DFT results

Compound  Symmetry  System  Theory  Remark  Result
NbN  P-6m2  H migration by the interstitial mechanism, no tunneling, in the fastest direction, along [001]  r2SCAN+rVV10 + harmonic transition-state theory on rescaled r2SCAN geometries and vibrations  not checked against measurements  log10 of the diffusion coefficient in m²/s at 100 °C -24.0; log10 of the diffusion coefficient in m²/s at 400 °C -15.7; log10 of the diffusion coefficient in m²/s at 800 °C -11.7; diffusion E_a (local Arrhenius slope, 400 °C) 1.40 eV; log₁₀[D₀/(m² s⁻¹)] at 400 °C -5.2
Kr–Sb pair (neutral atoms, isolated)  -  lowest state found, impact parameter b = 0, vs. E_cm  scalar-relativistic ωB97M-V  not checked against measurements  closest-approach distance at 1 eV 2.763 Å; closest-approach distance at 3 eV 2.249 Å; closest-approach distance at 10 eV 1.859 Å; closest-approach distance at 30 eV 1.547 Å; closest-approach distance at 100 eV 1.213 Å; closest-approach distance at 300 eV 0.937 Å
iridium  Fm-3m  freestanding 1.09 nm (110) film, 8-layer slab  RPBE on rescaled r2SCAN geometries  a lower magnetic state may have been missed; functionals differ widely on its moments  largest atomic moment, m_max 0.00 μ_B
wz-GaN:Be,Si with 16.7% Be and 16.7% Si as percentages of all cation sites  -  zero stress, single Ga32Be8Si8N48 SQS, monodomain state  LDA  not checked against measurements  stiffness coefficient C11 375 GPa; stiffness coefficient C12 128 GPa; stiffness coefficient C13 99 GPa; stiffness coefficient C33 421 GPa; stiffness coefficient C44 106 GPa
H–As pair (neutral atoms, isolated)  -  lowest-energy electronic solution found, vs. two non-interacting atoms  scalar-relativistic LDA  not checked against measurements  interatomic potential at 0.6 Å 45.11 eV; interatomic potential at 0.7 Å 26.24 eV; interatomic potential at 0.8 Å 14.55 eV; interatomic potential at 0.9 Å 7.240 eV; interatomic potential at 1 Å 2.691 eV; interatomic potential at 1.1 Å -0.103 eV
Ce-doped tetragonal HfO2 (P42/nmc) with 6.25% of the cation sites substituted  -  in-plane lattice fixed to the polar phase's (001) plane at -3% biaxial strain, most stable orientation of this phase, one Hf30Ce2O64 special quasirandom structure  r2SCAN  the same calculation in r2SCAN+rVV10 missed its lab check; functionals disagree widely  ⟨ε^S⟩, static relative permittivity 65.7; total (electronic + ionic) out-of-plane dielectric constant at fixed strain, with the fourfold axis normal to the film 17.8; minimum principal value of the static relative permittivity tensor at fixed strain 17.8; median principal value of the static relative permittivity tensor, constant strain 72.0; ε_max^S (static, largest principal value) 107.2
gas-phase dissociative ionization e⁻ + dmap → CH2NMe2 + MeCHO⁺ + 2 e⁻  -  parent molecule: 1-dimethylamino-2-propoxyl radical  CCSD(T)//ωB97X-D3(BJ)  not checked against measurements  0 K thermochemical limit for the reaction 10.15 eV
yttrium-doped wurtzite GaN (8.33% of cation sites)  -  (0001) thin film under +1% biaxial strain, one quasirandom Ga44Y4N48 supercell  PBEsol  the same calculation in r2SCAN+rVV10 missed its lab check  high-frequency relative permittivity ε_∞ perpendicular to c 6.16; extraordinary component of the high-frequency dielectric tensor, E ∥ c 6.27
tetragonal (P42/nmc) HfO2 with Ce on 3.12% of the cation sites  -  stress-free, one quasi-random Hf31CeO64 cell  r2SCAN+rVV10  this method missed its lab check; functionals disagree widely  ⟨ε^S⟩, static relative permittivity 77.7; minimum principal value of the static relative permittivity tensor at fixed strain 17.5; median principal value of the static relative permittivity tensor, constant strain 106.0; ε_max^S (static, largest principal value) 109.6
double-layer PtS2 with a 180° interlayer rotation and atomic planes stacked AbC CbA from bottom to top  -  ε_biaxial = -4%, registry given bottom first, anions in caps  r2SCAN+rVV10  not checked against measurements  total energy relative to the AbC AcB stacking 74.10 meV per unit cell; spacing of the atomic planes bounding the van der Waals gap 3.743 Å
PZT 50/50  R3m  interstitial nitrogen atom, dopant-favourable growth limit, μ_N − μ_N(elemental) = -1.03 eV  r2SCAN with HSE06 band edges  a lower state may be missing; not checked against measurements  defect formation energy at the valence band maximum (q = +3) 0.43 eV; defect formation energy at the valence band maximum (q = +2) 2.02 eV; defect formation energy at the valence band maximum (q = +1) 3.66 eV; defect formation energy at the valence band maximum (q = 0) 4.78 eV; defect formation energy at the valence band maximum (q = -1) 6.50 eV; defect formation energy at mid-gap 4.56 eV
a-InGaZnO4 (cooling rate 3 K/ps)  -  O atom (bonded to 1 In, 1 Ga and 1 Zn; to 1 In, 1 Ga and 2 Zn without the defect; 2.85 Å from the defect) at an O vacancy holding one H (charge -1; as H on metal; the missing O was bonded to 1 In, 1 Ga and 2 Zn; nearest metals Ga at 1.2 Å, Ga at 1.7 Å, Ga at 2.8 Å, Zn at 3.0 Å and In at 3.3 Å)  r2SCAN  such values missed their lab check; a learned potential made the glass; it may ionize in a larger cell; metals trap two of the electrons, and in HSE06 such forms are almost never as stable as charge +1  ¹⁷O quadrupolar coupling constant C_Q 3.88 MHz; EFG tensor asymmetry 0.66
the reaction CH3N(CH3)CH2CHN(CH3)CH3* → CH3N(CH3)CH2CHN(CH2)CH3* + H* on Si-terminated NiSi2(111)  -  -  optB88-vdW//rev-vdW-DF2  the same calculation in rev-vdW-DF2 missed its lab check  activation energy from the adsorbed reactant 1.07 eV
gaseous Hf(C8H14NO2)2(OiPr)2 (C8H14NO2 has SMILES CCN(CC)C(=O)C=C(C)[O-])  -  from the crystal with space group P21/c, 4 formula units per primitive cell, hypothetical packing copied from the Zr analogue  rev-vdW-DF2  -  dipole moment μ 8.59 D; mean distance between bonded hafnium and oxygen atoms 2.076 Å
asymmetric 27.8° grain boundary (2 -8 7)/(-10 4 1) (Σ13) in fluorite AuAl2  -  -  LAK + Landauer transport  the same calculation in r2SCAN missed its lab check on pure metals' clean boundaries; may depend on the cell's size  AR 1.03 fΩ m²; mean reflection coefficient for electrons arriving from the (2 -8 7) grain 42.4 %; mean reflection coefficient for electrons arriving from the (-10 4 1) grain 43.6 %; Landauer–Büttiker conductance per unit area 0.4181 ×10¹⁵ S/m²
pseudomorphic Ni on V(110)  -  -  rev-vdW-DF2  the same calculation in r2SCAN+rVV10 missed its lab check on wetting; the program warned about an electronic state  per-atom atomization energy of the first adsorbed monolayer, to free atoms and the bare substrate 5.35 eV
H2O/Ta(110), clean surface  -  molecular adsorption, coverage 0.81 nm⁻²  vdW-DF2  the same calculation in r2SCAN+rVV10 missed its lab check; at best metastable, as a reacted form is lower in r2SCAN+rVV10  E_ads (negative for stable adsorption) -0.47 eV
aqueous equilibrium [SiF2(OH)3]⁻ ⇌ [SiO2F2]²⁻ + H2O + H⁺  -  -  r2SCAN-D4/SMD//B3LYP-D4 with no outer waters and a literature proton hydration energy  the same calculation in ωB97M-V/SMD missed its lab check; the method's mean absolute error on like measurements is 4.0 log units  pKa value at 25 °C 25.5
amorphous In-Ga-Zn oxide (In:Ga:Zn = 1:1:2)  -  Zn atom (bonded to 4 O; to 5 O without the defect; 2.38 Å from the defect) at an O vacancy (charge +2; the missing O was bonded to 1 In, 1 Ga and 2 Zn; nearest metals Zn at 2.4 Å, Zn at 2.4 Å, Ga at 2.6 Å, Zn at 3.3 Å and Ga at 3.4 Å)  r2SCAN  not checked against measurements; a learned potential made the glass; includes a lasting rearrangement of the glass; without the cell's charged background, about 0.2 eV higher per unit of positive charge; with the core hole its sign may differ  ΔE_B(Zn 1s, initial state) with respect to the pristine-film Zn average -0.11 eV; Zn 1s binding energy shift without final-state effects, relative to the same atom in the absence of the defect -0.33 eV
the gas-phase dissociative electron attachment e⁻ + SiF3(NH2) → SiF3 + NH2⁻  -  -  ωB97M-V//ωB97X-D3(BJ)  not checked against measurements  0 K thermochemical limit for the reaction 4.48 eV
polar o-HfO2 with 6.25% of the cations replaced by Sr and 3.12% of the O sites left vacant as compensation  -  (001) layer strained biaxially by +2%, random alloy modelled by a single Hf30Sr2O62 SQS, no domain walls, long axis as 1 and polarization direction as 3, fluorite taken as the nonpolar reference  PBEsol  not checked against measurements  effective d33 of a film clamped by its substrate, along the film normal -6.11 pm/V
Mn–Xe pair (neutral atoms, isolated)  -  lowest-energy electronic solution found, vs. two non-interacting atoms  scalar-relativistic LDA  not checked against measurements  interatomic potential at 2.2 Å 1.429 eV; interatomic potential at 2.4 Å 0.668 eV; interatomic potential at 2.6 Å 0.319 eV; interatomic potential at 2.8 Å 0.142 eV; interatomic potential at 3 Å 0.042 eV; interatomic potential at 3.25 Å -0.026 eV
scandium-doped wurtzite GaN (25% of cation sites)  -  zero stress, one Ga36Sc12N48 SQS supercell, coherent switching path through the planar layered-hexagonal structure  LDA  -  half of the polarisation reversal 2P_s along the c-axis 123.7 μC/cm2
wurtzite Al0.75Sc0.25N co-doped with Ti on 8.33% of cation sites and C on 8.33% of anion sites  -  zero stress, single Al32Sc12Ti4C4N44 SQS, monodomain state  r2SCAN+rVV10  this method missed its lab check  piezoelectric charge coefficient (d33) 20.5 pm/V; piezoelectric charge coefficient (d31) -7.2 pm/V; piezoelectric charge coefficient (d15) -1.9 pm/V; clamped-film piezoelectric coefficient d33,f along c 11.81 pm/V
m-hafnium oxide  -  hafnium vacancy, -3 charge state, S = 1/2, symmetry close to C1  r2SCAN on HSE06 geometries  this charge is never the stable one  total net spin on hafnium atoms -0.02 electrons; total net spin on oxygen atoms 1.02 electrons
adsorbed Si2H6 on the Ru/Si-terminated (110) surface of CsCl-type RuSi  -  -  r2SCAN+rVV10//rev-vdW-DF2  the same calculation in rev-vdW-DF2 missed its lab check; an adsorbate has partly split  adsorption energy (negative values indicate binding) -3.14 eV; formation energy w.r.t. SiH4(g) + H2(g) -3.02 eV
fragmentation of a free ZrF molecule into atomic zirconium and the F⁻ anion upon electron capture  -  -  r2SCAN-D4//ωB97X-D3(BJ)  not checked against measurements; a ground state's spin is unsure; an atom's spin-orbit lowering may be too small  0 K thermochemical limit for the reaction 3.21 eV
B3-type Al0.75Sc0.25N with Ga at 16.7% cation-site occupancy  -  fully relaxed, single Al28Sc12Ga8N48 SQS  HSE06 on r2SCAN+rVV10 geometries  this method missed its lab check  computed band gap (counting any defect levels) 4.2 eV
CuAl2  I4/mcm  N migration by the interstitial mechanism  PBEsol on rescaled r2SCAN geometries  not checked against measurements  migration energy for three-dimensional diffusion excluding zero-point energy 2.40 eV; ZPE-corrected 3D migration barrier (ZPE from r2SCAN) 2.37 eV
β-silicon nitride  -  antimony dopant on a nitrogen site, N site, CN = 3 (Si), d_avg = 1.74 Å, M = 1 μB (q = +1), 0 μB (q = 0)  HISS  it has rearranged away from the named sites; one charge is never the lowest (negative U); such values missed their lab check  luminescence band width at 0 K for capture of an electron by the defect with charge +1 0.58 eV; spectral width of the emission at T = 0 K (h⁺ capture, initial q = 0) 0.55 eV
titanium disilicide  Fddd  C54-type structure, setting with b < a < c, sheared along [0-11] on the (011) plane, remaining stresses relaxed to zero  r2SCAN  -  strain energy at 21% shear strain 223.4 meV per atom; strain energy at 24.5% shear strain 285.7 meV per atom; strain energy at 26.2% shear strain 316.7 meV per atom; strain energy at 28% shear strain 346.2 meV per atom
aqueous etch step in which H2O, aided by the H2PO4⁻ ion, breaks the Si-O bond of the SiO2 model cluster Si(OSiH3)F2-OSiH3  -  3 additional explicit water molecules, 1 M etchant, associative mechanism  r2SCAN-D4/SMD//B3LYP-D4  this method missed its lab check  ΔG of the product complex vs. separated reactants (25 °C) 17.7 kJ/mol